Calculated properties

PBEsol predicts that CoRu8 (#139) has an electronic DOS in a window of about ±0.2 eV centered on the Fermi energy of 1.118 states/eV per atom, an arithmetic mean of the Voigt and Reuss shear moduli of 200.3 GPa, a Young's modulus (Voigt–Reuss–Hill average) of 500.9 GPa, an elastic tensor component C11 of 637.2 GPa, an elastic tensor component C12 of 123.3 GPa and an elastic tensor component C13 of 242.7 GPa.
vdW-DF2 gives Ni4PdTi (#216) ([001] axis strained by +2.4%, remaining dimensions unchanged) an electronic DOS in a window of about ±0.2 eV centered on the Fermi energy of 1.198 states/eV per atom, a strain energy per atom of 5.111 meV atom⁻¹ and an applied uniaxial stress (σ > 0 for tension) of 5.170 GPa.
PBEsol+SOC predicts that L10 FeNi ([001]–[100] shear strain: +1.12%) has an electronic DOS in a window of about ±0.2 eV centered on the Fermi energy of 0.637 states/eV per atom, a maximum local spin moment of 2.530 μB and a maximum absolute local orbital moment of 0.046 μB. In experiments on unstrained Fe0.5Ni0.5 (alloy, Fm-3m), the ordered moment is 2.54 μB (single crystal, for Fe, 300 K, disordered, neutron scattering).
TPSS predicts that V2FeC2 (Cmc21) has an electronic DOS in a window of about ±0.2 eV centered on the Fermi energy of 0.752 states/eV per atom, a spin polarization around the Fermi energy of -5.10 % and a maximum local spin moment of 1.363 μB.
rev-vdW-DF2 predicts that Cu3NbV2 (#123) has an electronic DOS in a window of about ±0.2 eV centered on the Fermi energy of 1.057 states/eV per atom.
r2SCAN predicts that NiAgRh5 (R3m) has an electronic DOS in a window of about ±0.2 eV centered on the Fermi energy of 1.113 states/eV per atom, a spin polarization around the Fermi energy of -7.16 % and a maximum local spin moment of 0.853 μB.
TPSS predicts that Au2Pd (#12) has an electronic DOS in a window of about ±0.2 eV centered on the Fermi energy of 0.359 states/eV per atom.
M06-SX gives Na3N (Pm-3m) an electronic DOS in a window of about ±0.2 eV centered on the Fermi energy of 0.625 states/eV per atom and an average Fermi velocity of 1.022 10⁵ m/s.
PBEsol predicts that InTa8 (#139) has an electronic DOS in a window of about ±0.2 eV centered on the Fermi energy of 1.003 states/eV per atom.
r2SCAN predicts that IrNbSi (#189) has an electronic DOS in a window of about ±0.2 eV centered on the Fermi energy of 0.725 states/eV per atom.
vdW-DF2 gives ErKO2 (#166) (remark: doubtful: the run may have ended in a false, metastable or unconverged electronic or spin state) an electronic DOS in a window of about ±0.2 eV centered on the Fermi energy of 1.724 states/eV per atom, an average Fermi velocity of 0.232 10⁵ m/s and a spin polarization around the Fermi energy of -100 %.
r2SCAN gives AlCr4Mo (#216) (+0.75% uniaxial strain parallel to [110]) an electronic DOS in a window of about ±0.2 eV centered on the Fermi energy of 0.549 states/eV per atom, a strain energy per atom of 0.647 meV atom⁻¹ and an applied uniaxial stress (σ > 0 for tension) of 2.113 GPa.
r2SCAN predicts that MoNb3Ru2 (#123) (remark: doubtful) has an electronic DOS in a window of about ±0.2 eV centered on the Fermi energy of 0.708 states/eV per atom.
WC gives La2ScTe (R-3m) an electronic DOS in a window of about ±0.2 eV centered on the Fermi energy of 1.407 states/eV per atom and an average Fermi velocity of 1.949 10⁵ m/s.
r2SCAN predicts that CuNb2Sb3 (#115) has an electronic DOS in a window of about ±0.2 eV centered on the Fermi energy of 0.543 states/eV per atom, an arithmetic mean of the Voigt and Reuss shear moduli of 80.07 GPa, a Young's modulus (Voigt–Reuss–Hill average) of 198.8 GPa, an elastic tensor component C11 of 201.8 GPa, an elastic tensor component C12 of 96.75 GPa and an elastic tensor component C13 of 80.02 GPa.
r²SCAN-L predicts that AuCrPd6 (#123) (remark: not the ground state) has an electronic DOS in a window of about ±0.2 eV centered on the Fermi energy of 1.336 states/eV per atom, a spin polarization around the Fermi energy of 30.97 % and a maximum local spin moment of 2.970 μB.
r²SCAN+SOC predicts that FeGaMnMo (#216) has an electronic DOS in a window of about ±0.2 eV centered on the Fermi energy of 0.178 states/eV per atom.
PBEsol gives GaGe3Ir4La2 (#115) an electronic DOS in a window of about ±0.2 eV centered on the Fermi energy of 0.613 states/eV per atom.
WC gives Fe2Ni4PdPt (#25) an electronic DOS in a window of about ±0.2 eV centered on the Fermi energy of 0.796 states/eV per atom, a spin polarization around the Fermi energy of -59.77 % and a maximum local spin moment of 2.962 μB.
PBEsol+SOC gives Co5Ni3 (Cmmm) (+1.5% uniaxial strain along [100]) an electronic DOS in a window of about ±0.2 eV centered on the Fermi energy of 1.137 states/eV per atom, a maximum local spin moment of 1.685 μB and a maximum absolute local orbital moment of 0.080 μB.
r2SCAN gives GaSc5Te4 (#87) (at 1 gigapascals) an electronic DOS in a window of about ±0.2 eV centered on the Fermi energy of 0.479 states/eV per atom.
PBEsol predicts that MoTa7 (#12) has an electronic DOS in a window of about ±0.2 eV centered on the Fermi energy of 1.097 states/eV per atom.
r2SCAN predicts that Au4Sc3 (#139) (at the lattice parameters of Sc3Cu4) has an electronic DOS in a window of about ±0.2 eV centered on the Fermi energy of 0.940 states/eV per atom, an arithmetic mean of the Voigt and Reuss shear moduli of 63.14 GPa, a Young's modulus (Voigt–Reuss–Hill average) of 168.0 GPa, an elastic tensor component C33 of 217.8 GPa, an elastic tensor component C44 of 101.3 GPa and a ν_VRH of 0.331.
LDA gives Al2C2Mo5N (#166) (at 15 gigapascals) an electronic DOS in a window of about ±0.2 eV centered on the Fermi energy of 0.887 states/eV per atom.